| Formula | System | Theory | Remark | Result |
|---|---|---|---|---|
| β-Si3N4(0001), surface coverage 6.0 NH2 nm⁻² and 6.0 NH nm⁻² | reaction Co(CO)3(NO) → Co(CO)2(NO)* + CO (neutral ligand's displacement), cell cross-section 1.50 nm² parallel to the surface | transition-state theory on HSE06-D3(BJ)//r2SCAN+rVV10 | not checked against measurements; a higher saddle may lie on the way; its electronic state is in doubt | log10 of the rate constant in s⁻¹ from the adsorbed state at 300 °C 3.9; log10 of the rate constant in s⁻¹ from the adsorbed state at 400 °C 5.2 |
| hydroxylated α-cristobalite SiO2(101) (single silanols, 4.9 OH/nm²) | reaction O-InMe2* + H → O-InMe* + CH4 (ligand's removal by a hydrogen atom; following O-H* + InMe3 → O-InMe2* + CH4; the grafted In is bonded to one O and one OH of the surface), calculated in a cell of 1.63 square nanometers | transition-state theory on r2SCAN+rVV10 | not checked against measurements; a lower path may exist; an electron probably moves, or a bond changes, on adsorption; the surface has already gained unpaired spins | log10 of the rate constant (s⁻¹) for reaction from the adsorbed state at 100 °C 10.9; log10 of the rate constant (s⁻¹) for reaction from the adsorbed state at 200 °C 11.2; log10 of the rate constant (s⁻¹) for reaction from the adsorbed state at 300 °C 11.4; log10 of the rate constant (s⁻¹) for reaction from the adsorbed state at 400 °C 11.5 |
| Ge(100)-2×1 with both atoms of every dimer capped by a single H | reaction Ge-H* + GaMe3 → Ge-Me* + GaHMe2 (ligand's swap with surface hydrogen), cell cross-section 1.28 nm² parallel to the surface | transition-state theory on r2SCAN+rVV10 | not checked against measurements | log10 of the rate constant in s⁻¹ from the adsorbed state at 300 °C 1.7; log10 of the rate constant in s⁻¹ from the adsorbed state at 400 °C 3.2 |
| otherwise clean Si0.5Ge0.5(001)-2×1 with its in-plane lattice constant fixed to that of Si (strain −2.0%) | reaction SiH2CH3* → SiH2* + CH3* (decomposition of an adsorbed fragment; the group's CH3 moves to a surface Si atom that is two bonds from its site, and its Si atom bonds to a surface Ge atom that is two bonds from its site) at the two atoms of one dimer (Si-SiH2CH3 and Si-H), cell cross-section 2.36 nm² parallel to the surface | transition-state theory on rev-vdW-DF2//r2SCAN+rVV10 | r2SCAN+rVV10 missed its lab check on barriers; a lower path may exist; a state with two lone dangling bonds may have a lower, spin-polarized form; may be too high, as neighbouring dimers tilt alike at a saddle; one random arrangement of the alloy; the reference surface relaxed to a lower form | base-10 logarithm of the barrier-crossing rate constant in s⁻¹ at 400 °C 3.1; base-10 logarithm of the barrier-crossing rate constant in s⁻¹ at 600 °C 5.1; base-10 logarithm of the barrier-crossing rate constant in s⁻¹ at 800 °C 6.4; base-10 logarithm of the barrier-crossing rate constant in s⁻¹ at 1000 °C 7.3 |